With r²SCAN+rVV10 with dielectric-dependent hybrid r²SCAN band edges, we obtain for CdSnP$_{2}$(100) (I$\bar{4}$2d) on an AlInAs$_{2}$(001) (P$\bar{4}$m2) [zincblende (100)] substrate, fit 3 (remark: not checked against measurements) a valence offset (film less substrate) of -0.11 eV and a conduction offset (film less substrate) of -0.41 eV.

With DFT-r2SCAN, we obtain for the interface between Hf$_{2}$Au and F-terminated diamond(001) an interface energy of -3.06 J/m².

With DFT-r2SCAN, we obtain for the interface between Hf$_{3}$Si$_{2}$ and CdZnTe$_{2}$(001) an interface energy of 0.46 J/m².

Calculations on TiN(001) on top of TaSi$_{2}$(0001) with r²SCAN+rVV10 yield a work of separation of 2.62 J/m², a work of adhesion (at most twice the metal's surface energy) of 2.62 J/m² and a spacing of 2.34 Å.

Calculations on NbN(10$\bar{1}$0) (P$\bar{6}$m2) on top of KNdS$_{2}$(10$\bar{1}$4) (R$\bar{3}$m) with r²SCAN+rVV10 (remark: this method failed a lab check: work of separation) yield a work of separation of 0.78 J/m².

With r²SCAN with hybrid band edges, we obtain for a GaN channel with an Al$_{0.5}$Ta$_{0.5}$O$_{1.45}$N$_{0.36}$ dielectric (remark: a learned potential made the glass) a hole barrier of 0.382 eV.

Calculations on YCu5 on GaAs(001) with DFT-r2SCAN yield an interface energy of 0.19 J/m².

Calculations on Sb$_{2}$Te$_{3}$(0001) (R$\bar{3}$m) on top of HfO$_{2}$(100) (Pca2$_{1}$) with r²SCAN+rVV10 yield a work of separation of 0.35 J/m², a shortest distance across of 3.20 Å and an interface dipole of -0.45 eV.